Computed values

Q: What does r2SCAN+U give for Cu₃Ni₂RhO₆ (C2/m)?
A: The log moment slope with log volume is 0.78 and the hydrostatic bulk modulus is 138 GPa.

Task: estimate the r²SCAN result for monoclinic Ba₂CuSi₂O₇.
Answer: log moment slope with log volume -0.01 and hydrostatic bulk modulus 78.3 GPa

Task: estimate the r²SCAN result for Fe3B2 (P4/mbm).
Answer: log moment slope with log volume 0.81 and hydrostatic bulk modulus 237 GPa

Q: What does r2SCAN+rVV10 give for Cu₃MnTe₄ (P-43m)?
A: The log moment slope with log volume is 0.16 and the hydrostatic bulk modulus is 39.8 GPa.

Q: What does r²SCAN give for EuCu4Al8 (I4/mmm)?
A: The log moment slope with log volume is 0.02 and the hydrostatic bulk modulus is 106 GPa.

Task: estimate the r²SCAN result for CuCrIrO6 (P-31c).
Answer: log moment slope with log volume 0.74 and hydrostatic bulk modulus 122 GPa

Q: What does r²SCAN give for Rb₅Hg₃F₁₂ (P-62m)?
A: The log moment slope with log volume is 0.08 and the hydrostatic bulk modulus is 33.4 GPa.

Q: What does r2SCAN+U give for BaMn₃Cr₄O₁₂ (Im-3)?
A: The log moment slope with log volume is 0.27 and the hydrostatic bulk modulus is 211 GPa.